Computed values

compound, symmetry, case, functional, result, experimental value
alpha-Ti3SiC2, -, (10-10) slab, r2SCAN, work function φ 4.01 eV, Ti3SiC2 (P63/mmc): work function 5.07 eV
orthorhombic Pd24CuDy4Na3O32, "Imm2, no. 44", -, r2SCAN, atomic volume 11.9 Å^3/atom, -
rhombohedral Cd2Ca2SrAs2Se2, "R-3m, no. 166", neutral vacant Se site, r2SCAN, vacancy-induced change in total magnetic moment 0.00 Bohr magnetons, -
tetragonal Ru4SrCsAs4, "P4/mmm, no. 123", -, r2SCAN, ΔHf -0.64 eV per atom, -
orthorhombic Pd4CsAs2, "Cmmm, no. 65", -, r2SCAN, compression modulus 51 GPa, -
tetragonal Be2PI, "I-42d, no. 122", -, r2SCAN, crystallographic density Dx 3.68 g/cc; decomposition energy (negative if stable) 111 meV atom⁻¹; E_coh per atom 3.41 eV per atom, -
rhombohedral In4MgTe4, "R-3m, no. 166", -, r²SCAN+rVV10, crystallographic density Dx 6.01 g/cc; E_coh per atom 2.95 eV per atom; density of states at the Fermi energy 0.216 per eV per atom, -
ullmannite-type IrBiS, -, -, G0W0@r²SCAN (with r²SCAN's spin-orbit coupling added), smallest vertical gap minus band gap by single-shot GW including spin-orbit effects 0.29 eV, -